DD-PBE0 on HSE06 geometries gives a pair made of a C-on-B substitution and a vacant B site (C_B–Va_B) in zincblende boron nitride (charge +1, spin 3/2, about Cs symmetry, nucleus: B with 4 N at 1.53 to 1.58 Å, 1.53 Å from the atom with the most spin, mean of 4 alike) an a_iso(¹¹B) of -6.21 MHz, a b(¹¹B) (A∥ = a + 2b) of 1.07 MHz, a boron-11 quadrupole coupling constant (QCC) of 0.27 MHz and an integrated spin magnetization in the atom's Voronoi volume of -0.004 electrons.